| crystal | symmetry | system | theory | remark | Einstein frequency along the stiffest axis (all other atoms fixed) [cm^-1] | middle principal Einstein frequency of the atom with the rest of the lattice held fixed [cm^-1] | lowest vibrational wavenumber from the single-atom partial Hessian (all other atoms frozen) [cm^-1] |
|---|---|---|---|---|---|---|---|
| 4H-SiC | - | (F_C–Si_C) defect complex, 4H polytype, charge -1, C1 symmetry, atom: the defect's F, with 1 Si as neighbours | DFT (r2SCAN) | the structure may be metastable in r2SCAN | 710 | 244 | 173 |
| w-AlN | - | C_i, charge +1, Cs symmetry, atom: the defect's C, with 1 N and 2 Al as neighbours | DFT (r2SCAN) | - | 1297 | 677 | 407 |
| β-Ga2O3 | C2/m | N on O's site next to Si on Ga's site, charge 0, at a 4-fold site of O and a 4-fold site of Ga, Cs symmetry, atom: the defect's N, with 1 Si and 3 Ga as neighbours | DFT (r2SCAN) | - | 833 | 574 | 522 |